Computed values

[LAK] zinc-blende CdSe [F-43m], (110) surface, 11.0 Å film: calculated smallest direct gap = 1.776 eV [experiment: bulk CdSe (zincblende, F-43m): band gap = 1.7 eV (300 K)]